Calculated properties

r2SCAN meta-GGA gives O_i near the a-HfO2/a-InGa3Zn2O8 interface (6.3 Å into the amorphous InGa3Zn2O8 from interface 1, bonded to 1 Ga + 1 O at charge +1, bonded to 1 Ga + 1 In + 2 Zn at charge -2) (remark: one site in one model; shallow levels aren't counted) a q(E_F = E_VBM), a-InGa3Zn2O8 of 1 e and a stable charge state at the CBM of amorphous InGa3Zn2O8 of -2 e.
HSE06 hybrid DFT predicts that interstitial O near the interface of amorphous Al2O3 on amorphous InGa3Zn2O8 (0.8 Å into the amorphous InGa3Zn2O8 from interface 1, bonded to 1 O + 1 Zn at charge +1, bonded to 1 Al + 1 Ga + 1 Zn at charge -2) (remark: one site in one model; shallow levels aren't counted; includes a wider rearrangement of the stack; the defect moves or rebonds away from this site; its depth differs with its charge) has a q(E_F = E_VBM), a-InGa3Zn2O8 of 1 e and a stable charge state at the CBM of amorphous InGa3Zn2O8 of -2 e.